Calculated properties

Formula & Symmetry & Theory & Calculated bandgap energy [eV] \\
\hline
trigonal Zn3Pb3Se4Te2 & P3m1, no. 156 & HSE06 & 0.83 \\
orthorhombic CO2 & Pbcn, no. 60 & HSE06+D3 & 8.35 \\